Computed values

Fe2Co4NiPtB4 (Amm2); r2SCAN; net magnetization 1.0 μ_B/atom
Ba4AsI5 (No. 12), on the lattice of Pb4AsI5; rev-vdW-DF2; computed direct gap Eg,dir 1.280 eV
GaCoFe4 (No. 123); PET-OMat-S (machine-learned potential); mean atomic volume 12 Å³ per atom
Zn4RuMn (No. 123); PBEsol; mean atomic volume 13 Å³ per atom
MoTa2C2Si (No. 107); MS0; heat of formation 0.0 eV atom⁻¹
Nb2HfSrO8 (No. 164); PET-OMat-S (machine-learned potential); stiffness matrix element C44 21.15 GPa; isotropic Poisson ratio (VRH) 0.340; aggregate compressional wave velocity VP 4.736 km s⁻¹; isotropic aggregate VS 2.335 km s⁻¹; elastic-constant Debye temperature TD 300.3 K
Ni3Ca (No. 166); r2SCAN; heat of formation 0.0 eV atom⁻¹
fluorite ceria, +1.5% biaxial strain in the (111) plane, other dimensions held; PBEsol; elastic strain energy 6.705 meV per atom; ⟨σ∥⟩ (tension positive) 5.834 GPa